Calculated properties

With RPBE, we obtain for diffusive transport of manganese along the Σ3[1-10](112) symmetric tilt GB in molybdenum (bcc) (remark: the same calculation in r2SCAN missed its lab check) a segregation energy from its most stable site in bulk Mo (negative if bound) of -0.11 eV.
With r2SCAN, we obtain for Ta diffusion along the coincidence interface of Mo(110) with Ti-terminated TiN(111) (matched at 14:13 surface cells, rotated by 0.8°, TiN strained by 0.2% and -2.7%) (remark: this method missed its lab check; an idealized interface) a segregation energy from its most stable site in bulk Mo (negative if bound) of 0.08 eV.
Calculations on H diffusion along the coincidence interface of Mo(110) with two sheets of graphene (matched at 16:22 surface cells, rotated by 6.2°, graphene strained by -0.1% and -2.6%) with RPBE+D4 (remark: the same calculation in r2SCAN missed its lab check; an idealized interface; its electronic state is unsure; its dispersion energy is unsure) yield a segregation energy from its most stable site in bulk Mo (negative if bound) of -0.79 eV.
Calculations on Si diffusion along the coincidence interface of Mo(110) with Ta-terminated WC-type TaN(0001) (15:14 supercell match, relative rotation 0.4°, with the strain (1.4% and -0.7%) applied to TaN) with r2SCAN (remark: this method missed its lab check; an idealized interface) yield a segregation energy from its most stable site in bulk Mo (negative if bound) of -0.39 eV.